Calculated properties

At the PET-MAD-S 1.6 (machine-learned potential) level, BaSrLi2Sb2 in P-3m1, No. 164 shows a stiffness matrix element C44 of 25.91 GPa, a VRH Poisson's ratio of 0.203, an isotropic aggregate VP of 3.779 km s⁻¹, a transverse sound velocity vt of the polycrystalline aggregate of 2.307 km s⁻¹ and a θD from elastic constants of 244.3 K.